Calculated properties

Crystal	Case	Theory	DOS near E_F (about ±0.2 eV) [states/eV per atom]
IrSn2	(311) film, about 8 Å thick, with Ga for the outermost Sn	DFT-r2SCAN	0.533